rev-vdW-DF2 gives ordered Hf0.75Zr0.25O2 in P1, #1 (remark: doubtful: it includes the strain energy of another functional's geometry) an alloy formation enthalpy from the Pca21 parent compounds ZrO2 and HfO2 of 0.301 meV per atom.